Compound	Symmetry	Method	Result
Zr₃Cr₈Al	P1, No. 1	r²SCAN	nearest neighbours (Cr–Cr) 2.44 Å; nearest neighbours (Zr–Cr) 2.88 Å; nearest neighbours (Cr–Al) 2.92 Å
TaCo₂Ir	I4̄m2, No. 119	r²SCAN	nearest neighbours (Co–Ir) 2.65 Å; nearest neighbours (Ta–Co) 2.65 Å
Zr2Nb3Ge4	P21/c	r²SCAN	nearest neighbours (Ge–Ge) 2.56 Å; nearest neighbours (Nb–Ge) 2.58 Å; nearest neighbours (Zr–Ge) 2.78 Å
LaGdCu₂O₄	P3̄m1, No. 164	r²SCAN	nearest neighbours (Cu–O) 1.80 Å; nearest neighbours (Gd–O) 2.36 Å; nearest neighbours (La–O) 2.41 Å
TiRhCu	C2/c, No. 15	r²SCAN	nearest neighbours (Ti–Rh) 2.51 Å; nearest neighbours (Cu–Cu) 2.52 Å
Rb₄Tb₃NpS₈	R3̄m, No. 166	r2SCAN+rVV10	nearest neighbours (Tb–S) 2.77 Å; nearest neighbours (Np–S) 2.82 Å; nearest neighbours (Rb–S) 3.28 Å
FeRh4ZnAl2	P4/mmm	r²SCAN	nearest neighbours (Fe–Rh) 2.57 Å; nearest neighbours (Rh–Al) 2.57 Å; nearest neighbours (Rh–Zn) 2.59 Å
La₈RuGe₂	C2/m, No. 12	r²SCAN	nearest neighbours (La–Ru) 2.86 Å; nearest neighbours (La–Ge) 3.15 Å
RbLi₂VS₄	Ama2, No. 40	r2SCAN+rVV10	nearest neighbours (V–S) 2.12 Å; nearest neighbours (Li–S) 2.39 Å; nearest neighbours (Rb–S) 3.45 Å
VNiPd	Imm2, No. 44	r²SCAN	nearest neighbours (V–Ni) 2.51 Å; nearest neighbours (V–Pd) 2.61 Å
Sr₂MnNpS₆	P2₁/c, No. 14	r²SCAN	nearest neighbours (Mn–S) 2.45 Å; nearest neighbours (Np–S) 2.56 Å; nearest neighbours (Sr–S) 3.00 Å
HfPN₃	C2/c, No. 15	r²SCAN	nearest neighbours (P–N) 1.59 Å; nearest neighbours (Hf–N) 2.04 Å
CsBr₄	P2₁/c, No. 14	r2SCAN+rVV10	nearest neighbours (Br–Br) 2.42 Å; nearest neighbours (Cs–Br) 3.59 Å
RbSrCrCl₆	P3̄1c, No. 163	r2SCAN+U+rVV10	nearest neighbours (Cr–Cl) 2.37 Å; nearest neighbours (Sr–Cl) 2.88 Å; nearest neighbours (Rb–Cl) 3.21 Å
SrNiRu₂O₈	C2/m, No. 12	r2SCAN+U	nearest neighbours (Ru–O) 1.75 Å; nearest neighbours (Ni–O) 1.98 Å; nearest neighbours (Sr–O) 2.54 Å
PdAs₃	Im3̄, No. 204	r²SCAN	nearest neighbours (As–As) 2.50 Å; nearest neighbours (Pd–As) 2.54 Å